Computed values

crystal, space group, functional, remark, energy of mixing from Mg4ZnS2Se3 and Mg4ZnS2Te3 in the Imm2 structure [meV/atom]
ZnMg4S2TeSe2, Cm, HSE06, doubtful: it includes the strain energy of another functional's geometry, 13.32